DFT results

When an ordered monolayer of the thiol C12H10S (R-SH → RS* + ½ H2, R = biphenyl-4-yl) on (111) face of bare aluminum (4.15 molecules per nm², 2 per cell) is calculated with optB88-vdW on rev-vdW-DF2 geometries (remark: this kind of calculation missed its lab check; such changes were mostly too negative; noisy by about 0.05 eV; a thicker slab binds a little more weakly), the coating-induced work function change is -0.64 eV.